Computed values

HSE predicts that ZrSn2SSe5 (P3m1) has a calculated smallest direct gap of 1.652 eV.
SevenNet-0+D3(BJ) (machine-learned potential) gives LiSr2BiO (P4/mmm) a volume of 24 A^3/atom.